| Compound | System | Functional | Remark | Segregation energy from a substitutional site in bulk Al3Sc (negative if bound) [eV] |
|---|---|---|---|---|
| Ti substituting for Sc at the Σ5 (310)[001] symmetric tilt grain boundary in L12 Al3Sc | substituting on the most compressed Sc site, one solute atom per 1.06 nm² | DFT-r2SCAN | not checked against measurements | 0.02 |